Within r2SCAN+rVV10, orthorhombic InGa<sub>2</sub>P<sub>3</sub> (Cmc2<sub>1</sub>, No. 36) is found to have a shear modulus of 47 GPa and a modulus of elasticity of 120 GPa.
Within r2SCAN, monoclinic Cu<sub>2</sub>MgGeO<sub>4</sub> (P2/m, No. 10) (temperature: 300) is found to have a lattice contribution to the thermal conductivity at room temperature, maximized over direction (Boltzmann equation, r2SCAN functional) of 39.27 W/m·K, a Tr(κ<sub>L</sub>)/3 of the isotopically pure material at room temperature (BTE, r2SCAN functional) of 24.45 W/m·K, a 4-phonon to total scattering rate ratio for heat-carrying modes (phonon BTE, r2SCAN, 300 K) of 13.7 %, a Λ at κ<sub>cum</sub>/κ<sub>L</sub> = 0.5 (r2SCAN phonon BTE, 300 K) of 97.2 nm, a BTE-calculated LTC along the a axis at room temperature using r2SCAN of 13.84 W/m·K and a κ<sub>L</sub> along b at room temperature (r2SCAN, phonon BTE) of 18.25 W/m·K.
tetragonal TaV<sub>2</sub>O<sub>6</sub> (P4<sub>1</sub>, No. 76) was studied in r2SCAN+U, where its magnetization M equals 0.33 μB/atom.
hexagonal ScCrBC (P6<sub>3</sub>mc, No. 186) was studied in r2SCAN, where its formation energy per atom equals -0.46 eV per atom.
Within r2SCAN+rVV10, monoclinic Cs<sub>4</sub>RbSnP<sub>3</sub> (P2<sub>1</sub>/c, No. 14) is found to have a theoretical band-gap energy of 1.04 eV.
monoclinic K<sub>2</sub>HgZn<sub>2</sub>SnTe<sub>6</sub> (C2/c, No. 15) was studied in r2SCAN+rVV10, where its B<sub>0</sub> equals 24 GPa.
Within r2SCAN, Ta3C2 (R-3c) is found to have a cell volume per atom of 12.8 Å³ per atom.
Within LDA, tetragonal LaCoSb<sub>2</sub> (P4/nmm, No. 129) is found to have a shear modulus of 44 GPa and a modulus of elasticity of 111 GPa.
monoclinic TlInGaI<sub>3</sub> (P2<sub>1</sub>/m, No. 11) (gap: HSE06, wavelength: 589, thickness: 500) was studied in r2SCAN with independent particles and HSE06's gap, where absorption reaches 1 per μm (remark: by direct transitions alone, 0.21 eV above the indirect gap), where its threshold energy hν for an absorption coefficient of 1 per micron equals 2.22 eV.
orthorhombic V<sub>4</sub>Mo<sub>2</sub>Si<sub>5</sub> (Ibam, No. 72) was studied in r2SCAN, where its magnetization M equals 0.00 μB/atom.
Within r2SCAN+rVV10, orthorhombic FeAlO<sub>2</sub>(OH)<sub>2</sub>(0 1 1) surface (Pmn2<sub>1</sub>, No. 31) (remark: may be polar) is found to have a surface energy per unit area of 1.23 J/m^2.
monoclinic AgOCN (P2<sub>1</sub>/m, No. 11) was studied in rev-vdW-DF2, where its density equals 4.07 g/cm^3 and its energy relative to competing phases equals 258 meV per atom. Experiment gives it a density of 4 g/cm³ (cyanate).
Within r2SCAN+rVV10, cubic V<sub>6</sub>GaAs (Pm-3, No. 200) is found to have a cell volume per atom of 13.2 Å³ per atom.
monoclinic Cs<sub>2</sub>WO<sub>4</sub> (C2/m, No. 12) was studied in r2SCAN, where its B<sub>0</sub> equals 24 GPa.
Within isotropic Eliashberg theory in PBEsol, rhombohedral Ti<sub>2</sub>Pt<sub>15</sub>Sn<sub>3</sub> (R-3m, No. 166) is found to have a T<sub>c</sub> (isotropic Migdal–Eliashberg) of 0.0 K.
Within rev-vdW-DF2, hexagonal W<sub>2</sub>N<sub>3</sub> (P6<sub>3</sub>/mmc, No. 194) is found to have a magnetization M of 0.00 μB/atom.
trigonal Al<sub>2</sub>BiSb<sub>2</sub> (P3m1, No. 156) was studied in r2SCAN, where its density equals 5.43 g/cm^3, its energy relative to competing phases equals 16 meV per atom, its atomization energy per atom equals 3.11 eV per atom and its DOS at E<sub>F</sub> equals 0.08 per eV per atom.
Within HSE06, trigonal Li<sub>2</sub>NiO<sub>2</sub> (P-3m1, No. 164) is found to have a maximum phonon frequency ω<sub>max</sub> at Γ (HSE06, no NAC) of 599 cm⁻¹, an IR intensity of the strongest mode (HSE06) of 1346 km/mol per formula unit, a HSE06 total integrated infrared absorption intensity per unit volume of 59.45 km/mol per Å³, a HSE06 intensity of the strongest IR band as a share of the total IR intensity of 55 % and a strongest IR-active phonon frequency from the HSE06 hybrid functional of 539 cm⁻¹.
Within Boltzmann equation in PET-MAD, on a structure that the potential relaxed and DFT didn't, orthorhombic PtSiS (Pca2<sub>1</sub>, No. 29) (temperature: 300) is found to have a relative weight of the Wigner coherence term in κ<sub>lat</sub> at room temperature (BTE with an ML interatomic potential) of 0.15 %, a fraction of the scattering of heat-carrying phonons arising from four-phonon (4ph) processes at room temperature in a Boltzmann transport calculation with a machine learning interatomic potential (MLIP) of 4.1 %, a cutoff MFP giving half of the total lattice thermal conductivity at room temperature by the BTE with a machine-learned force field of 184.6 nm, a lattice thermal conductivity along the a axis at room temperature from the Boltzmann transport equation with a machine learning interatomic potential of 40.28 W/m·K, a MLIP-based phonon thermal conductivity in the b direction at room temperature from Boltzmann transport theory of 26.80 W/m·K and a lattice contribution to the c-axis thermal conductivity at room temperature from Boltzmann transport theory with a machine learning potential (MLP) of 41.66 W/m·K.
Within r2SCAN+rVV10, the (100) surface of InTe (Fm-3m) is found to have a WF of 4.45 eV.
Within HSE06, LaBi3Ge3Se9S3 (R3c) is found to have a theoretical smallest direct band-gap energy E<sub>g</sub>,dir of 1.94 eV.
orthorhombic Hf<sub>4</sub>Ta<sub>8</sub>BiSb<sub>2</sub>As (Pmm2, No. 25) was studied in r2SCAN, where its theoretical band-gap energy equals 0.00 eV.
Within r2SCAN+rVV10, CsRbTlAsTe3 (P213) is found to have a magnetization M of 0.00 μB/atom.
Within r2SCAN, hexagonal HoGa<sub>2</sub> (P6/mmm, No. 191) is found to have an electrical resistivity at 300 K of 30.3 micro-ohm cm.